gas-phase dissociative electron attachment e⁻ + WCp2H2 → WCp2H⁻ + H
functional: CCSD(T)//ωB97X-D3(BJ)
remark: not checked against measurements; some of this molecule's thresholds have a large triples correction
thermochemical threshold energy at 0 K: 2.42 eV

gas-phase ion-pair formation e⁻ + ScCl3(OMe2) → ScCl3⁻ + Me2O⁺ + e⁻
functional: CCSD(T)//ωB97X-D3(BJ)
remark: not checked against measurements
thermochemical threshold energy at 0 K: 9.83 eV

gas-phase dissociative ionization e⁻ + YCl3(NMe3) → YCl2(NMe3)⁺ + Cl + 2 e⁻
functional: B2GP-PLYP-D3(BJ)//ωB97X-D3(BJ)
remark: not checked against measurements
thermochemical threshold energy at 0 K: 11.11 eV

the gas-phase dissociative electron attachment e⁻ + Pt(CO)3(NMe3) → Pt(CO)3⁻ + NMe3
functional: B2GP-PLYP-D3(BJ)//ωB97X-D3(BJ)
remark: not checked against measurements
thermochemical threshold energy at 0 K: -0.77 eV

gas-phase dissociative ionization e⁻ + SnCl2(NMe2) → SnCl2 + NMe2⁺ (rearranged) + 2 e⁻
functional: B2GP-PLYP-D3(BJ)//ωB97X-D3(BJ)
remark: not checked against measurements
thermochemical threshold energy at 0 K: 6.79 eV

gas-phase dissociative ionization e⁻ + CoCp(NCMe) → CoCp⁺ + MeCN + 2 e⁻, NCMe: acetonitrile
functional: ωB97M-V//ωB97X-D3(BJ)
remark: not checked against measurements; a ground state's spin is unsure
thermochemical threshold energy at 0 K: 8.10 eV

electron-impact ionization of gaseous MoO<sub>2</sub>Cl<sub>2</sub>(thf) releasing the atomic ion Cl⁺ and leaving neutral MoO<sub>2</sub>Cl(thf), with 2 outgoing electrons, thf: tetrahydrofuran
functional: B2GP-PLYP-D3(BJ)//ωB97X-D3(BJ)
remark: not checked against measurements
thermochemical threshold energy at 0 K: 16.50 eV

gas-phase dissociative ionization e⁻ + SnCl3(SMe) → SnCl3 + SMe⁺ (rearranged) + 2 e⁻
functional: CCSD(T)//ωB97X-D3(BJ)
remark: not checked against measurements
thermochemical threshold energy at 0 K: 10.69 eV

gas-phase dissociative electron attachment e⁻ + GaCl2(iPr-amd) → GaCl2 + iPr-amd⁻, iPr-amd: N,N'-diisopropylacetamidinato
functional: B2GP-PLYP-D3(BJ)//ωB97X-D3(BJ)
remark: not checked against measurements
thermochemical threshold energy at 0 K: 2.53 eV

gas-phase ion-pair formation e⁻ + CuCp(OH) → Cu(OH)⁻ + Cp⁺ + e⁻
functional: CCSD(T)//ωB97X-D3(BJ)
remark: not checked against measurements
thermochemical threshold energy at 0 K: 9.70 eV

the gas-phase dissociative ionization e⁻ + Cr(CO)5(N2) → Cr(CO)4(N2) + CO⁺ + 2 e⁻
functional: B2GP-PLYP-D3(BJ)//ωB97X-D3(BJ)
remark: this method's mean absolute error is over its lab check's limit
thermochemical threshold energy at 0 K: 15.91 eV

the gas-phase dissociative ionization e⁻ + Hf(vinyl)(NMe2)3 → Hf(vinyl)(NMe2)2 + NMe2⁺ (rearranged) + 2 e⁻
functional: r2SCAN-D4//ωB97X-D3(BJ)
remark: not checked against measurements
thermochemical threshold energy at 0 K: 9.88 eV